{"formula": "argon at the sigma-3 (110) CSL twist boundary of body-centred cubic Mo", "case": "A = 0.84 nm² per solute", "xc": "RPBE", "remark": "the same calculation in r2SCAN missed its lab check", "energy change on moving the solute from a substitutional site in bulk Mo to the most stable segregation site [eV]": -0.50}